Computed values

low-density a-InGaZnO4 (ρ = 4.75 g/cm³), O atom (of a hydroxyl; neighbours In at 2.20 Å (which has 4 O), In at 2.25 Å (5 O), In at 2.34 Å (6 O); H at 0.972 Å; 0.97 Å from the defect) at interstitial H (charge +1; as a hydroxyl; nearest metals In at 2.5 Å, In at 2.6 Å, In at 2.7 Å, Zn at 2.9 Å and Ga at 3.2 Å) by HSE06 on r²SCAN geometries (remark: such values missed their lab check; a learned potential made the glass) → NQCC C_Q for ¹⁷O -6.14 MHz, quadrupolar asymmetry 0.54